First-principles data

| Compound | Space group | System | Functional | Remark | Result |
|---|---|---|---|---|---|
| elementary step cyclo[CH(O)CH2CH2CHCHCH]* → 1,3-CHD* + O* over Ru(10-11) | - | chd: 1,3-cyclohexadiene | rev-vdW-DF2 | this method missed its lab check | activation barrier relative to the adsorbed reactant 0.49 eV |
| bare (111)-oriented copper surface | - | O atom (bonded to H and C) of intact adsorbed CF3COOH, areal coverage of 1.14 per square nanometer | RPBE ΔSCF on r²SCAN+rVV10 geometries | its lab check passed, but had no case like this | EB(O 1s) (EF = 0, calibrated to one experimental line) 533.56 eV |
| F on O's site in amorphous In-Zn oxide (In:Zn = 2:1) | - | at an O site originally bonded to In at 2.09 Å, In at 2.09 Å, In at 2.12 Å | HSE06 (relaxed in HSE06) | a learned potential made the glass; not checked against measurements; one site in one model | reaction energy Er for occupying the vacant O site from ½F2 (charge state going from 0 to +1, electron chemical potential at the CBM, negative if downhill) -4.37 eV; reaction energy Er for occupying the vacant O site from ½F2 (charge state going from +2 to +1, electron chemical potential at the CBM, negative if downhill) -3.32 eV |
| the gas-phase dissociative ionization e⁻ + AsH(NH2) → AsH + NH2⁺ + 2 e⁻ | - | - | PBE0-D3(BJ)//ωB97X-D3(BJ) | not checked against measurements | thermodynamic threshold (T = 0 K) 13.83 eV |
| amorphous In-Ga-Zn-O (In:Ga:Zn = 1:3:6) | - | O atom (of a hydroxyl; neighbours Ga at 2.01 Å (which has 4 O), Zn at 2.07 Å (4 O), In at 2.27 Å (5 O); H at 1.013 Å; 1.01 Å from the defect) at interstitial H (charge +1; as a hydroxyl; nearest metals Ga at 2.4 Å, In at 2.6 Å, In at 2.6 Å, Zn at 2.7 Å and Zn at 2.9 Å) | r²SCAN with a full core hole | such values missed their lab check; a learned potential made the glass | O K-edge absorption onset shift relative to the same atom without the defect 1.96 eV; O K-edge NEXAFS centroid shift referenced to the same atom without the defect 0.91 eV |
| oxidation of the Si–Si bond in the silicon cluster model Si(SiH3)2(OH)-SiH3 by HO2⁻ in aqueous solution | - | 1 further explicit water, etchant at 1 mol/L, multistep oxidation | ωB97M-V/SMD//B3LYP-D4 | this method missed its lab check; with so few waters the separated reactants lie too high, so the etchant seems too reactive | relative Gibbs energy of the pre-reactive complex (25 °C, separated reactants as zero) -11.2 kJ/mol; Gibbs free energy change at 25 °C from the separated reactants to transition state 1 (Si-O bond-forming step) 12.6 kJ/mol; ΔG(INT) vs. separated reactants (adduct, 25 °C) -9.9 kJ/mol; product-complex free energy at 25 °C, referenced to the free reactants -538.6 kJ/mol |
| BaZrO3 (perovskite) | - | (001) film at +2% biaxial strain, space group Fmmm | r²SCAN+rVV10 | not checked against measurements | O contribution to the valence band maximum 0.99; Zr contribution to the conduction band minimum 0.89; Ba contribution to the conduction band minimum 0.07 |
| amorphous phase of InGaZnO4 (270 K/ps quench) | - | In atom (bonded to 6 O; 3.59 Å from the defect) at an O vacancy (charge +2; the missing O was bonded to 1 In, 1 Ga and 2 Zn; nearest metals Zn at 1.6 Å, In at 2.3 Å, Zn at 2.3 Å, Ga at 2.7 Å and In at 3.4 Å) | LAK on r²SCAN geometries | such values missed their lab check, which had only other elements; a learned potential made the glass | indium-115 quadrupolar coupling C_Q 164 MHz |
| isolated system of one neutral rhodium atom and one neutral tantalum atom | - | μ < 0 if Ta is δ−, lowest-energy electronic solution found | scalar-relativistic r²SCAN | - | dipole moment at a separation of 0.35 Å 2.56 D; dipole moment at a separation of 0.4 Å -1.31 D; dipole moment at a separation of 0.45 Å -2.59 D; dipole moment at a separation of 0.5 Å 1.10 D; dipole moment at a separation of 0.6 Å 0.92 D; dipole moment at a separation of 0.7 Å 0.39 D |
| gas-phase reaction AuCl(vtms) → AuCl + SiMe3(vinyl) | - | vtms: vinyltrimethylsilane | ωB97M-V//PBE0-D3(BJ) | this method missed its lab check | bond-breaking enthalpy at 298 K 201.4 kJ/mol; ΔGr at 298 K and 1 bar 153 kJ/mol; ΔGr at 500 K and 1 bar 119 kJ/mol; ΔGr at 700 K and 1 bar 84 kJ/mol |
| Pt | Fm-3m | in shear on (111) along [11-2], other stresses relaxed | r²SCAN | a lower, probably false magnetic state was set aside; run without spin, though a magnetic state lies lower at the highest stress | frequency of the softest non-translational phonon mode in a small supercell under 4.4% shear strain (negative values denote imaginary modes) 1.99 THz |
| BaPtSb | P-6m2, no. 187 | cell and coordinates from the r²SCAN meta-GGA | LAK | without dispersion, so weakly bound layers or chains may lie too far apart | ballistic-limit conductance per cross-sectional area, current crossing the (0001) plane 0.160 ×10¹⁵ S/m²; ballistic-limit conductance per cross-sectional area, current crossing the (10-10) plane 0.485 ×10¹⁵ S/m²; ballistic-limit conductance per cross-sectional area, current crossing the (11-20) plane 0.499 ×10¹⁵ S/m²; ballistic-limit conductance per cross-sectional area, current crossing the (10-11) plane 0.406 ×10¹⁵ S/m² |
| the reaction TaCp(CO)4* → Ta(cyclo[CCHCHCHCH])(CO)4* + H* on Si-terminated TaSi2(10-12) | - | - | optB88-vdW//rev-vdW-DF2 | the same calculation in rev-vdW-DF2 missed its lab check; the surface itself rearranges | activation barrier relative to the adsorbed reactant 1.12 eV; Ea,app (from the gas-phase reactant) -0.08 eV |
| hydrogenated amorphous silicon nitride (SiN:H) with 20% H (modelled as Si44N62H26) | - | reaction Si-N + CH3OH → Si-OCH3 + H-N of one molecule with one Si-N bond, at one 1.76 Å bond picked as typical, with the attacked Si bonded to 4 N, and the leaving N to 3 Si at angles of 120° and 122° to the bond | r²SCAN on r²SCAN+rVV10 geometries | barely checked against measurements; the glass is a bond-switching model; other bonds change too; probably about 0.2 eV too low, to judge by coupled cluster on molecules; the highest of 2 saddles; the attacked bond doesn't fully break; a higher saddle may lie on the way | activation energy relative to the molecule's lowest-energy state next to the bond 2.63 eV |
| bulk ZnO (P63mc) in which germanium occupies 6.25% of the zinc positions (impurity density 2.6×10²¹ cm⁻³) | - | periodic dopants in the neutral charge state, lattice vectors of the r2SCAN-relaxed undoped host, spin-orbit effects omitted | r²SCAN | not checked against measurements; the conduction band edge is ill-defined | change in energy on doping of the lowest level arising from the conduction band edge splitting -0.954 eV; spectral weight of the lowest CBM-derived level 52 %; energy shift on doping of the second-lowest component of the split conduction band minimum 1.080 eV; unfolded spectral weight of the second-lowest component of the split conduction band minimum 39 % |
| Fe_Hf in free-standing monolayer 1T-HfS2 | - | - | dielectric-dependent range-separated hybrid r²SCAN | the defect holds the carrier little better than the perfect sheet does; such values missed their lab check | (2+/+) CTL above the VBM 0.24 eV; (2+/+) CTL below the CBM 2.81 eV; (+2/+1) charge transition level relative to the vacuum level -7.25 eV |